Calculations on FrMgCoF6 (Imma, orthorhombic) with r2SCAN+U yield an EFG V_zz (Co) of 22.0 ×10²¹ V/m², a quadrupole asymmetry parameter for cobalt of 0.37, an absolute value of the nuclear quadrupole coupling constant of cobalt of 223 MHz and a highest Co NQR frequency of 47.1 MHz.
With r2SCAN, we obtain for Y3CoGa3Sn2 (P-62m, hexagonal) an EFG V_zz (Ga) of -9.03 ×10²¹ V/m², a quadrupole asymmetry parameter for gallium of 0.31, an absolute value of the nuclear quadrupole coupling constant of gallium of 37.3 MHz, a highest Ga NQR frequency of 19.0 MHz, an EFG V_zz (Sn) of -17.1 ×10²¹ V/m² and a quadrupole asymmetry parameter for tin of 0.00.
With r2SCAN+rVV10, we obtain for LaSn2Bi (P4/mmm, tetragonal) an EFG V_zz (Bi) of 69.3 ×10²¹ V/m², a quadrupole asymmetry parameter for bismuth of 0.00, an absolute value of the nuclear quadrupole coupling constant of bismuth of 707 MHz and a highest Bi NQR frequency of 118 MHz.
Calculations on C8H8Br2O6 (P21/c) with r2SCAN+rVV10 yield an EFG V_zz (Br) of 78.5 ×10²¹ V/m², a quadrupole asymmetry parameter for bromine of 0.16, an absolute value of the nuclear quadrupole coupling constant of bromine of 586 MHz and a highest Br NQR frequency of 294 MHz.